Within r2SCAN, a neutral Mn-on-Rh antisite (next to 6 Ga and 2 Mn) in MnRh3Ga2 (space group P-3m1) (36-atom cell) is found to have a DOS within ~0.4 eV of EF of 0.244 states/eV per atom, a spin polarisation in the vicinity of the Fermi level of 13.72 %, a net magnetic moment of the simulation cell (spin only) of 30.79 μB and a maximum site-projected spin moment of 3.900 μB. Within r2SCAN+D3(BJ)-ATM, the (100) surface of SrRuZnP (space group P4/nmm) (11.8 Å film) is found to have a DOS within ~0.2 eV of EF of 0.413 states/eV per atom. A neutral Mo-on-Ta antisite (Mo_Ta) in TaNbMoP3 (space group Cm) (36-atom simulation cell, with respect to the elemental phases) was studied in PBEsol, where its defect formation enthalpy ΔHf equals 0.56 eV. Within r2SCAN, Sb4Te3SeBr4 (space group P3m1) (remark: doubtful: it includes the strain energy of another functional's geometry) is found to have an E_mix (ref. SbTeBr and SbSeBr, both P3m1) of 2.421 meV/atom. H substituting for O in rhombohedral LaAlO3 (space group R-3c) (1 in 24) was studied in r2SCAN (remark: doubtful: it includes the strain energy of another functional's geometry), where its energy of substitution equals 6.78 eV. Within HSE06, Fe2NiGa(100) (space group I4/mmm) (3.5-Å-thick slab) (remark: doubtful: it includes the strain energy of another functional's geometry) is found to have a surface energy per unit area of 1.79 J/m^2. Within PET-MAD-S 1.6 (machine-learned potential), Sc6Cu5Zn(010) (space group Cmmm) (20.5-Å-thick slab) is found to have a surface energy per unit area of 1.44 J/m^2. A Si atom occupying a Ni lattice site (Si_Ni) in BaNiO2 (space group Cmcm) (1 in every 8 substituted) was studied in HSE06, where its a-axis length equals 5.771 Å, its b-axis lattice constant equals 9.260 Å, its c equals 4.719 Å, its doped-site bond distance d_avg, averaged over the 4 nearest neighbours equals 1.732 Å and its ΔV_atom/V_atom equals 0.101 %. A neutral Hf vacancy defect (Vac_Hf) in Be17Hf2 (space group R-3m) (periodic cell with 38 atoms) was studied in HSE12s+SOC, where its DOS within ~0.4 eV of EF equals 0.150 states/eV per atom. Within PBEsol, the (001) surface of CmAs (space group Fm-3m) (5.8 Å film) is found to have a DOS within ~0.2 eV of EF of 0.163 states/eV per atom and a maximum site-projected spin moment of 6.660 μB. Within HSE06, a neutral Pt-on-Si antisite (Pt_Si) in YPtSi (space group Pnma) (periodic cell with 24 atoms) is found to have a DOS within ~0.4 eV of EF of 0.368 states/eV per atom. Zr2S3(11-20) (space group R-3) (9.2-Å-thick slab) was studied in r2SCAN+SOC, where its work function φ equals 4.63 eV. Ti3Se(100) (space group I-4) (10.1-Å-thick slab) was studied in HSE06 (remark: doubtful: it includes the strain energy of another functional's geometry), where its surface energy per unit area equals 1.89 J/m^2. CeRu4Sn6(100) (space group I-42m) (10.3-Å-thick slab) was studied in r2SCAN, where its work function φ equals 4.26 eV. MnAlSi(001) (space group P4/nmm) (11.4-Å-thick slab) was studied in optB86b-vdW+SOC, where its net magnetization equals 0.60 μB per atom. La5RuSn2 (space group Pbam) was studied in PET-OMat-S (machine-learned potential), where its lowest zone-centre optic mode frequency (negative when imaginary) equals 39.15 cm^-1. Within PET-MAD-S 1.6 (machine-learned potential), Nb5S4 (space group I4/m) is found to have a V/N of 17.4 Å³/atom. Within PBEsol, a (001)-oriented film of Ni3Bi2Te2 (thickness: approx. 12 Å, indexing: ordered cell) is found to have a work function φ of 4.31 eV. Au3CuSn3 (space group R-3) was studied in PBEsol, where its incompressibility equals 48 GPa. ordered Mg0.25Zn0.75O(100) (space group I4/mmm) (4.3-Å-thick slab) was studied in PBEsol+D3(BJ) (remark: doubtful: it includes the strain energy of another functional's geometry), where its surface energy per unit area equals 1.49 J/m^2. Within r2SCAN, SrAgIn2(11-20) (space group R-3m) (7.0-Å-thick slab) is found to have a DOS within ~0.2 eV of EF of 0.537 states/eV per atom. A neutral Al vacancy defect (Vac_Al) (site 4 of 5) in ordered SrGa0.5Al3.5 (space group P-4m2) (periodic cell with 40 atoms) was studied in BEEF-vdW, where its DOS within ~0.4 eV of EF equals 0.303 states/eV per atom. Within HSE06, a neutral Cu vacancy in YPt2Cu (space group P4/mmm) (32-atom cell) is found to have a DOS within ~0.4 eV of EF of 0.161 states/eV per atom. A S atom occupying a P lattice site (S_P) in chalcopyrite magnesium silicon diphosphide (1 in every 20 substituted) was studied in r2SCAN+D3(BJ)-ATM (remark: doubtful: it includes the strain energy of another functional's geometry), where its energy of substitution equals 0.26 eV. A sheet of InGaTe2 (space group P3m1) (1 layer) was studied in HLE17 (remark: doubtful), where its electron affinity equals 5.00 eV. Cd3Hg2Se5 (space group Cm) was studied in LDA, where its calculated ε(lowest unoccupied) − ε(highest occupied) equals 0.000 eV. A neutral N interstitial in In4GaAlN6 (space group P3) (36-atom cell) was studied in r2SCAN+D3(BJ), where its net magnetic moment of the simulation cell (spin only) equals 1.074 μB and its maximum site-projected spin moment equals 0.299 μB. Within HSE06, PtNi2Si3 (space group R3m) is found to have a DOS within ~0.4 eV of EF of 0.330 states/eV per atom. Within MACE-MPA-0 (machine-learned potential), MgPt4NiPd3 (space group Fmm2) is found to have a GH of 66.04 GPa, an isotropic Young's modulus in the Voigt–Reuss–Hill (VRH) scheme of 176.5 GPa, an ω_max(Γ) of the simulation cell of 292.7 cm^-1, an E_mix (ref. MgPt4Pd4 and MgPt4Ni4, both I4/mmm) of 2.867 meV/atom, a ν_VRH of 0.336 and a polycrystalline longitudinal sound velocity of 4.295 km/s. Within r2SCAN, a Cl atom occupying a Te lattice site (Cl_Te) in a sheet of zirconium monotelluride (ZrTe) (1 in every 18 substituted) (remark: doubtful) is found to have a work function φ of 3.65 eV. wurtzite lithium bromide(10-10) (space group P6_3mc) (7.2-Å-thick slab) was studied in r2SCAN+rVV10, where its ionization energy equals 7.49 eV. Within PBEsol, Fr2SnI4(001) (space group I4/mmm) (9.6-Å-thick slab) is found to have an electron affinity of 3.28 eV.